Calculated properties

WC predicts that Ba₆N₂AsP in Fm-3m, no. 225 has a volume of 30.6 Å³/atom.
DFT (LDA) gives PbCdSeTe in R3m, no. 160 a volume of 26.9 Å³/atom.